First-principles data

| Crystal | Symmetry | Functional | Remark | Result |
|---|---|---|---|---|
| orthorhombic La2Lu2SiGeO | Cmmm, #65 | BEEF-vdW | - | DOS within ~0.4 eV of EF 0.755 states/eV per atom |
| cubic ScCa2TaO6 | Fm-3m, #225 | r2SCAN | doubtful | hole effective mass mh* harmonically averaged over directions 1.283 mₑ |